Ga3O3N (Ima2) was studied in HSE06 hybrid DFT, where its computed smallest direct band-gap energy E_g,dir equals 2.56 eV and its computed E_g^SOC equals 2.56 eV.

ZnCN2 (I-42d) was studied in an optimally tuned hybrid (PBE-based, with a spin-orbit correction), where its computed difference between the minimum direct gap and the fundamental gap with the optimally tuned hybrid functional equals 0.42 eV.

Interstitial O in HfZr5N5 (C2/m) was studied in r2SCAN meta-GGA, where its E_b of one added O atom equals 4.89 eV, its ΔV on adding one O atom equals -0.3 Å³ and its M_tot(host cell + one O atom) − M_tot(host cell) equals 0.00 Bohr magnetons.

Within r2SCAN meta-GGA, Ce2MgSi2 (P4/mbm) is found to have an atomic volume of 24.1 A^3/atom.